Within r²SCAN, TlRu2O8 (No. 12) is found to have an E_form of -0.76 eV/atom.